Calculated properties

DFT (LDA) gives InFeIr2 (Fm-3m) (on the lattice of MgFeIr2) a net magnetization of 1.02 Bohr magnetons per atom. hybrid DFT (HSE06) gives tetragonal Ge2 Mn2 Tm1 (I4/mmm, No. 139) (-3% biaxial strain in the (110) plane) a net magnetization of 1.80 Bohr magnetons per atom.